Computed values

crystal & symmetry & system & functional & remark & work function [eV] \\
\hline
HfTiMoNi & - & (110) film, about 9 Å thick, with Co for the outermost Ni & r2SCAN meta-GGA & doubtful & 4.37 \\
Ag$_{8}$Cu & - & thin (001)-oriented layer, approx. thickness: 11 Å, orientation: {311} (parent cubic basis), substitution: Zn for outermost Ag & DFT (PBEsol) & - & 4.33 \\
PdF$_{3}$ (10-10) & P321 & 10.9-Å-thick slab & r2SCAN+SOC & - & 8.12 \\
Ta$_{3}$Mo (010) & Immm & 4.6-Å-thick slab & DFT (PBEsol) & - & 4.65 \\
W$_{5}$Ir$_{4}$Ni (101) & P4/mmm & 10.8-Å-thick slab & r2SCAN meta-GGA & - & 4.48 \\
Ta$_{2}$W$_{3}$ (001) & P4/mmm & 8.0-Å-thick slab & DFT (PBEsol) & - & 4.22 \\
NpPd$_{2}$Ge$_{2}$ (100) & I4/mmm & 8.2-Å-thick slab & mBEEF & - & 4.09 \\
TaZn3 & P63/mmc & (0001) surface, 20.0 Å film & DFT (PBEsol) & - & 4.30 \\
V$_{4}$WRu & - & thin (110)-oriented layer, ~8 Å thick, outermost Ru replaced by Fe & DFT (PBEsol) & - & 4.72 \\
Sr$_{3}$AgIn (001) & Cmcm & 8.5-Å-thick slab & r2SCAN+D3(BJ)-ATM & - & 2.93 \\
Ag$_{2}$AsSe$_{3}$ (010) & Imm2 & 6.0-Å-thick slab & HSE06 hybrid DFT & doubtful & 5.48 \\
Ti$_{3}$Nb$_{3}$GeSi$_{2}$ & - & thin (10-10)-oriented layer, roughly 12 angstroms thick, using the ordered phase's crystallographic axes, outermost silicon atoms replaced by lead & DFT (PBEsol) & - & 4.26 \\
Sc$_{3}$Cu (010) & Pnma & 4.3-Å-thick slab & r2SCAN+D3(BJ)-ATM & - & 3.06 \\
Ti$_{3}$MoCu$_{2}$ (110) & P4/mmm & 8.9-Å-thick slab & SG4 & - & 4.31 \\
Hf$_{2}$Rh$_{6}$C (111) & Fm-3m & 18.3-Å-thick slab & DFT (PBEsol) & - & 5.21 \\
NbPd & - & (100) film, about 9 Å thick (on the ordered crystal's own axes), with Hf for the outermost Nb & HSE06 hybrid DFT & - & 4.09 \\